Computed values

1. 4H-SiC (P63mc), Cu on C's site, 4H polytype, quasi-cubic (k) C site, charge +3, Cu relaxed off the site, no free-carrier scattering, 1e20 defects/cm³: PBEsol (partly with r²SCAN force constants) + T-matrix and Boltzmann transport (remark: the same calculation in r2SCAN missed its lab check on dopants that give free carriers; the defect's scattering is probably a little low; from a small supercell, whose images affect the defect strongly) average defect scattering rate of 2 THz phonons from the force-constant difference alone 0.74 ns⁻¹, average defect scattering rate of 3 THz phonons from the force-constant difference alone 5.4 ns⁻¹, average defect scattering rate of 4 THz phonons from the force-constant difference alone 66 ns⁻¹, average defect scattering rate of 6 THz phonons from the force-constant difference alone 130 ns⁻¹, average defect scattering rate of 8 THz phonons from the force-constant difference alone 140 ns⁻¹, average defect scattering rate of 12 THz phonons from the force-constant difference alone 180 ns⁻¹